Calculated properties

We ran DFT (LDA) on the (111) face of Cu3Au-type TiIr3 (8.9 Å thick layer) and found that its work function φ is 5.35 eV. When a C substitutional on B in titanium tantalum boride Ti2TaB6 in P6/mmm, #191 (1 of 18 replaced) is calculated with DFT-HSE06, the electronic density of states near the Fermi level (within about 0.4 eV) is 0.197 states/eV per atom. When ScInCrWO8 in P3m1, #156 is calculated with SCAN, the E_onset (α = 10 μm⁻¹) is 2.808 eV, the reflectance at 589 nm is 14.77 %, the refractive index n (λ = 589 nm) is 2.248, the extinction coefficient at 589 nm is 0.000, the refractive index n (λ = 193 nm) is 2.239 and the extinction coefficient at 193 nm is 1.349. When a S substitutional on C in Hf4TiC2N3 in Immm, #71 (1 of 6 replaced) is calculated with r2SCAN+SOC (remark: doubtful: it includes the strain energy of another functional's geometry), the substitutional energy is 1.02 eV. We ran DFT-PBEsol on the barium strontium tin sulfide Ba2Sr3SnS6 in C2, #5 and found that its ΔEf is -1.86 eV per atom. When Zr substituting for Hf (site 3 of 3) in Hf3Ti3C2N4 in P3m1 (1 in 12) is calculated with MS0, the electronic density of states near the Fermi level (within about 0.4 eV) is 0.305 states/eV per atom. We ran DFT-r2SCAN on a neutral vacant Li site in tavorite-type LiCoSO4F (32-atom simulation cell, with respect to the elemental phases) and found that its ΔEf is 4.10 eV. When a Cd substitutional on Co in manganese iron cobalt nitride Mn2FeCoN4 in I-4, #82 (1 of 4 replaced) is calculated with PBEsol+DMFT, the largest paramagnetic-state d-shell local moment at long times is 0.858 μB and the largest equal-time local magnetic moment of any d shell is 2.127 μB. When a neutral Si-on-Ta antisite in TaSiTe in P4/nmm (24-atom cell) is calculated with DFT-HSE06, the electronic density of states near the Fermi level (within about 0.4 eV) is 0.322 states/eV per atom. When the (11-20) face of Cd2Hg3S2Te3 in R3m, #160 (6.6 Å thick layer) is calculated with DFT-r2SCAN, the valence band maximum below the vacuum level is 5.42 eV. When the (100) face of barium gold selenide Ba2AuSe in Pmmn, #59 (9.1 Å thick layer) is calculated with DFT (LDA), the electronic density of states near the Fermi level (within about 0.2 eV) is 0.524 states/eV per atom. When an Er substitutional on Sc in thortveitite-type scandium disilicate (1 of 8 replaced) is calculated with DFT-r2SCAN, the cell spin magnetic moment is 3 μB and the highest spin moment of any atom is 2.926 μB.